Simulation summary

crystal  space group  case  theory  remark  result
trigonal RbLiCdO2  P3m1, #156  -  vdW-DF-cx  -  harmonic mean of the directional hole effective masses 1.013 m0
monoclinic CuAlTe2  Pm, #6  -  PBEsol+D3(BJ)  doubtful  electron effective mass m* 0.47 m0
rhombohedral CaB2SnO6  R-3c, #167  -  MACE-MPA-0 (machine-learned potential)  -  softest optical mode frequency at q = 0 (negative if unstable) 57.90 cm^-1
tetragonal La8AgAuAl2  I4/mmm, #139  -  PBEsol  -  formation energy from the elements -0.26 eV per atom
tetragonal RhCu2  I4/mmm, #139  -  r²SCAN  -  electron-phonon resistivity at 300 K 10.8 micro-ohm cm
rhombohedral La2SnSe  R-3m, #166  -  PBEsol  -  elastic stiffness coefficient c13 49.36 GPa; elastic stiffness coefficient c33 79.56 GPa; elastic stiffness coefficient c44 51.23 GPa; unscreened plasma energy averaged over polarisation directions 1.939 eV; ωp (basal plane) 2.136 eV; c-axis Drude plasma frequency 1.469 eV
triclinic Sn3Pb5O12  P1, #1  -  r²SCAN  doubtful  mean high-frequency relative permittivity 6.283; static refractive index n(0) averaged over directions 2.507
CaMgGe  F-43m  -  PBEsol  -  electron effective mass m* 0.33 m0
hexagonal CrNi5  P-62m, #189  -  r²SCAN  -  electronic density of states near the Fermi level (within about 0.2 eV) 1.088 states/eV per atom; spin polarization near the Fermi level -33.63 %; maximum spin magnetic moment on a single atom 2.454 μ_B
tetragonal Sc3ZrSn2  P-4m2, #115  -  PBEsol  -  elastic stiffness coefficient c33 176.1 GPa; elastic stiffness coefficient c44 33.11 GPa; unscreened plasma energy averaged over polarisation directions 2.396 eV; ωp (basal plane) 2.696 eV; c-axis Drude plasma frequency 1.642 eV; mean ρ0 × λ over crystal directions 21.03 10⁻¹⁶ Ω m²
monoclinic LaIn2BiTe4  P2/m, #10  biaxially strained by +2.4% in the (001) plane  r²SCAN  -  ΔE vs. the undeformed cell 5.769 meV/atom; mean biaxial stress (tension positive) 1.063 GPa
Sr4OSe3  Pmmm  -  HSE06  -  calculated bandgap 2.74 eV
tetragonal ZrCoGa5  P4/mmm, #123  -  PBEsol  -  mass density 7.573 g cm⁻³; average nearest-neighbor distance 2.538 angstrom; cell parameter a 4.079 angstrom; c-axis length 6.574 angstrom; ⟨d⟩ from the Co site to its 8 NNs 2.409 angstrom
Y2PdAg  P4/mmm  +2% biaxial strain in the (110) plane  PBEsol+DMFT  -  calculated bandgap 0.00 eV
triclinic CdAl2Se3Te  P1, #1  -  PBEsol  -  formation energy from the elements -0.68 eV per atom
YAgPb2S4  P2/m  on the lattice of YAgSn2S4  WC  -  calculated minimum direct energy gap 1.184 eV